HSE06-D3(BJ)//r2SCAN+rVV10 predicts that the reaction Cl* + H* → HCl(g) (recombinative desorption) at neighbouring atoms of two dimers in one row (Ge-Cl and Ge-H) on otherwise H-covered Ge/Si(001)-(2×1) with 1 ML Ge (cell cross-section 2.36 nm² parallel to the surface) (remark: not checked against measurements) has a net reaction energy to the desorbed, separated products of 2.44 eV.